Computed values

When a (10-10) film of ZnSe (about 10 Å thick, with Te for the outermost Se) is calculated with PBE+D3(BJ), the valence band maximum below the vacuum level is 4.9 eV.